[DFT (r2SCAN)] RbKNb2O6 (P4/mmm), uniaxial strain ε = -1.6% along [001]: conduction-band effective mass = 0.41 m_e
[DFT (PBEsol)] HfTiZr2O8 (P-42m), +1.5% uniaxial strain along [001] (remark: doubtful): conduction-band effective mass = 2.24 m_e
[DFT (r2SCAN)] Ga2PAs (P3m1), +4.5% biaxial strain parallel to (0001): conduction-band effective mass = 0.14 m_e
[DFT (PBEsol)] AlSb (F-43m), -1% uniaxial strain along [111] (remark: doubtful: the k-points may have missed a band edge, or a crossing of bands): conduction-band effective mass = 0.34 m_e [observed: unstrained AlSb (F-43m): electron mass = 0.3 m_e (mean value)]
[DFT (LDA)] Sc2InGaS6 (Cm), -1% biaxial strain parallel to (001) (remark: doubtful): conduction-band effective mass = 0.54 m_e
[DFT (PBE)] cesium thallium trichloride (Fm-3m): conduction-band effective mass = 0.30 m_e
[r2SCAN+D3(BJ)] sulfur diiodide (P42/mnm) (remark: doubtful): conduction-band effective mass = 0.45 m_e
[revPBE] BaSrHf2O6 (Fm-3m): conduction-band effective mass = 0.47 m_e